According to optB88-vdW//rev-vdW-DF2, the reaction Ti(CH3CH(CH2)CH3)(CH3)Cl2* → Ti(CH3C(CH2)CH3)(CH3)Cl2* + H* on Al-terminated γ-TiAl(110) (remark: this method puts whole depositions too far uphill) has a reaction energy (each species adsorbed separately) of 0.16 eV. According to scalar-relativistic r2SCAN, an isolated pair of neutral Cu and Pt atoms (lowest electronic state found, positive if the Pt end is positive) has a dipole moment (0.35 Å apart) of -2.33 D, a dipole moment (0.4 Å apart) of -1.84 D, a dipole moment (0.45 Å apart) of -0.73 D, a dipole moment (0.5 Å apart) of 1.24 D, a dipole moment (0.6 Å apart) of 1.86 D and a dipole moment (0.7 Å apart) of 2.10 D. According to transition-state theory on optB88-vdW//r2SCAN+rVV10, the reaction O-H* + WCl5 → O-WCl4* + HCl on amorphous SiO2 with 4.1 OH per nm² (1.45 nm² cell, gas at 10 Pa) (remark: r2SCAN+rVV10 missed its lab check on sticking probabilities; a lower path may exist; one patch of a glass that a learned potential made; the saddle may be that of another motion; the slab has a lower form) has a Arrhenius activation energy of the reaction from the adsorbed state (250 °C) of 0.57 eV, a log10 of the rate constant of the reaction from the adsorbed state in s⁻¹ (250 °C) of 8.2, a log10 of the reverse rate constant in s⁻¹ (250 °C) of 11.9 and a log10 of the reaction probability per collision (250 °C) of -0.1. According to transition-state theory on rev-vdW-DF2//r2SCAN+rVV10, the reaction MoCl5 → MoCl4* + Cl* at a full inhibitor layer of 3-hexyne (bound by hexyne → C6H9* + ½ H2; 3.4 per nm²) on bare Co(0001) (1.47 nm² cell, gas at 10 Pa) (remark: not checked against measurements; a product has no bond to the surface, and might desorb; each molecule is taken to wait as the bound ion; from a constrained structure, not a true saddle; with estimated vibrations) has a log10 of the reverse rate constant in s⁻¹ (400 °C) of 8.9. At the r2SCAN+rVV10 with PBEsol's Born charges and ε∞ level, rutile-type TiO₂ with 2 substitutional La on the Ti sublattice and 1 vacancy on the O sublattice per 12-formula-unit cell (lowest arrangement found, stress-free, space group P1, the ideal rutile cell's axes a ≤ b, single domain at 0 K and fixed strain) (remark: this method missed its lab check; the rutile cell is probably only metastable; the rutile cell is partly reconstructed; the rutile cell can't hold a distortion that may lower it; the cell is polar, so this may be a frozen ferroelectric's response; undoped rutile TiO2 comes out much too soft) shows a permittivity between fields of ±1 MV/cm (along b) of 63.2, a polarization induced by 1 MV/cm (along b, in the stiffer sense) of 5.34 μC/cm², an energy density stored at 1 MV/cm (along b, in the stiffer sense) of 2.62 J/cm³, a polarization induced by 1 MV/cm (along b, in the softer sense) of 5.67 μC/cm² and an energy density stored at 1 MV/cm (along b, in the softer sense) of 2.82 J/cm³. According to HSE06, the point defect Cr_Ga in beta-Ga₂O₃ in No. 12 (charge 0, spin 3/2, on the Ga site with 6 O at a mean 2.00 Å, about Cs symmetry, nucleus: Ga with 6 O at 1.94 to 2.08 Å, 3.08 Å from the atom with the most spin, mean of 2 alike) (remark: the isotropic part lacks core polarization) has a principal ⁶⁹Ga hyperfine value (smallest in size) of 14.8 MHz, a principal ⁶⁹Ga hyperfine value (middle in size) of 14.8 MHz and a principal ⁶⁹Ga hyperfine value (largest in size) of 17.4 MHz. At the HSE06 ΔSCF on r2SCAN+rVV10 geometries level, a surface Zn atom (bonded to 3 O, and to O of the adsorbate; 0.8 Å below the adsorbate-free surface's top heavy atom) beside intact adsorbed MoO2Cl2 on amorphous InGaZnO4 with 6.9 OH per nm² (coverage 0.86 per nm²) (remark: its lab check passed, but had no case like this; one small patch, and a learned potential made the glass; the surface is metastable, as it has a lower form; partly dissociated, with a bond stretched by over 18%; at best metastable, as a reacted form is lower; a bond of the surface opens) shows a core-level Zn 2p3/2 binding-energy shift (relative to the substrate's own line) of 0.27 eV. According to r2SCAN ΔSCF, an O atom (neighbours In at 2.10 Å (which has 5 O), In at 2.16 Å (5 O), In at 2.22 Å (6 O); 3.62 Å from the defect) at an O vacancy holding one H (charge -1; as H on metal; the missing O was bonded to 3 In and 1 Ga; nearest metals In at 2.0 Å, Ga at 2.1 Å, In at 2.5 Å, In at 3.3 Å and In at 3.6 Å) in amorphous indium-gallium oxide (3:1 In:Ga) (remark: not checked against measurements; a learned potential made the glass; it may ionize in a larger cell; metals trap two of the electrons, and in HSE06 such forms are almost never as stable as charge +1; includes a lasting rearrangement of the glass; without the cell's charged background, about 0.2 eV higher per unit of positive charge) has a core-level O 1s binding-energy shift (relative to its element's mean in the defect-free film) of -0.33 eV. At the r2SCAN+rVV10//rev-vdW-DF2 level, I loss from cyclic CH(SiI)CHCHCHCH* to cyclic CH(Si)CHCHCHCH* and adsorbed I on Si-terminated TaSi₂(10-12) (remark: the same calculation in rev-vdW-DF2 missed its lab check; the barrier may be too low, as DFT didn't follow the whole path) shows an activation barrier from the adsorbed reactant of 0.06 eV. At the RPBE//rev-vdW-DF2 level, adsorbed cyclo[C(C(C)(CH₂))CCHC(CH₃)(O)CHCH] on the Ru(10-11) surface (remark: the same calculation in rev-vdW-DF2 missed its lab check) shows a formation energy (against CH4(g), H2O(g) and H2(g)) of 12.39 eV. According to r2SCAN+rVV10, a free-standing (110) film of 4 cation layers cut from polar orthorhombic (Pca21) ZrO2 (polar axis c, bare) (remark: not checked against measurements) has a mean bond length in cation layer 1 (counted from the surface, mean of both faces) of 2.074 Å and a mean bond length in cation layer 2 (counted from the surface, mean of both faces) of 2.138 Å. According to HISS, the point defect Vac_C in 4H-SiC (on the quasi-cubic site of C, net spin 1 μB at charge -1 and 0 μB at charge -2) (remark: one charge is never the lowest (negative U); this level is far from its measurements; such values missed their lab check) has an emission width at 0 K (hole capture at charge -2) of 0.37 eV. At the rev-vdW-DF2 level, AlH₂(CH₃) on Al/Sc-terminated Al₃Sc(111) (remark: some starts fell apart, so it may be short-lived) shows a longest Al-H bond length within the adsorbate of 1.95 Å. According to PBEsol on HSE06 geometries, the model's 109 Si atoms bonded to four Si in the Si in a stack of SiO₂ on (001)-oriented Si (remark: atoms' shifts narrowly missed their lab check; one small model of the interface; the frozen core made Si's shifts 12% too large in test molecules) has a mean initial-state Si 2p binding-energy shift (relative to the mean line inside the Si) of -0.03 eV, a lowest initial-state Si 2p binding-energy shift (relative to the mean line inside the Si) of -0.49 eV and a highest initial-state Si 2p binding-energy shift (relative to the mean line inside the Si) of 0.27 eV. According to r2SCAN+rVV10, WF₆/fluorinated m-HfO₂(-111) (18.3 F nm⁻²) (coverage 0.76 per nm², intact) (remark: not checked against measurements; the surface is metastable, as it has a lower form; a bond of the surface opens) has an adsorption energy (negative if bound) of -0.52 eV. According to r2SCAN+rVV10, a short-circuited Mo(110)/Hf₀.₅Zr₀.₅O₂(001)/Mo(110) capacitor with a polar Pca2_1 film (8 cation planes thick, ordered alloy, bcc Mo strained to fit the film, abrupt single-domain model, polarization counted from cubic fluorite, with Nb in place of all the outermost cations and 1/2 O added for each outermost cation at its top interface, polarized toward the top interface) (remark: the same calculation in HSE06 missed its lab check) has an electron barrier (interface that the polarization points away from) of 1.67 eV, an electron barrier (interface that the polarization points toward) of 1.64 eV, a hole barrier (interface that the polarization points away from) of 2.93 eV and a hole barrier (interface that the polarization points toward) of 2.96 eV. According to r2SCAN, the point defect In_Li in ferroelectric LiNbO₃ (remark: this charge state isn't settled) has a distance from the In atom to its nearest neighbour, O (charge +1) of 2.07 Å and a displacement of the In atom from the lattice site (charge +1) of 0.08 Å. At the PBEsol level, the Σ3 (7 7 -11)/(-5 -5 13)[1-10] asymmetric tilt grain boundary in fcc Al (remark: not checked against measurements) shows a work of separation of 1.80 J/m². According to r2SCAN+rVV10, EtCOOH adsorbed on bare RuAl(110) (coverage 1.00 per nm², intact) has a shortest bond from adsorbate O to surface Ru of 2.22 Å, a shortest bond from adsorbate C to surface Ru of 2.07 Å, a shortest bond from adsorbate O to surface Al of 1.93 Å and a largest change in C-O bond length on adsorption of 0.158 Å. According to r2SCAN+rVV10 + transition-state theory with a kT/h prefactor, a Si dangling bond (backed by two Si and one O) near the interface of SiO2 on Si0.75Ge0.25(001) strained to Si (0.7 Å into the Si0.75Ge0.25 from interface 2, total charge 0, reaction: Si-H + HF → Si-F + H2) (remark: one path at one site in one model; an end point may not be fully relaxed; the products have a lower arrangement; not checked against measurements) has a log10 of the zero-point-corrected reverse rate per second (at 125 °C) of -5.2 and a log10 of the zero-point-corrected reverse rate per second (at 400 °C) of 2.4. According to LDA on r2SCAN+rVV10 geometries, a RuO₂(110)/BaTiO₃(001)/RuO₂(110) capacitor (P4mm film, O-terminated electrodes) under short-circuit conditions (11 cation planes thick, ending in TiO2, rutile RuO2 strained to fit the film, abrupt single-domain model) (remark: not checked against measurements; sensitive to spin) has an out-of-plane electric field in the film (negative if it opposes the polarization) of -0.2 MV/cm. At the harmonic transition-state theory on rev-vdW-DF2 level, Rh(CH₃NC(CH₃)NCH₂)(CO)₂(a) → Rh(CO)₂(a) + CH₃NC(CH₃)NCH₂(a) on rhodium (111) (remark: this method missed its lab check on barriers; a bond is so stretched that an adsorbate may be little more than its pieces; a ligand is bound by another atom than usual) shows a log10 of the forward rate constant in s⁻¹ (200 °C) of 10.3, a log10 of the forward rate constant in s⁻¹ (300 °C) of 11.1 and a log10 of the forward rate constant in s⁻¹ (400 °C) of 11.7. According to ωB97M-V/SMD//B3LYP-D4, acid hydrolysis of the In–N bond in the InN cluster model InCl₂(H₂O)-NH₂ by aqueous H₃O⁺ (3 further explicit waters, etchant at 1 mol/L, hydrolysis) (remark: this method missed its lab check; the metal has fewer neighbors than in many solids, so may react far more easily than its film; the metal may hold too few waters; ωB97M-V's barriers on metals are below measured ones) has a Gibbs energy barrier at 25 °C (largest rise from the reactants or any minimum reached first) of 62.2 kJ/mol and a log10 of the Eyring rate per bond in s⁻¹ (25 °C, 1 mol/L of etchant) of 1.9. At the RPBE//rev-vdW-DF2 level, atomic O on N(CH₃)₂-precovered Mo(110) (4.5 N(CH₃)₂/nm²) (1.12 nm² cell) (remark: the same calculation in rev-vdW-DF2 missed its lab check on clean surfaces) shows a formation energy (against H2O(g) and H2(g)) of -1.11 eV and a change in adsorption energy from the clean surface (positive if weaker) of 0.30 eV.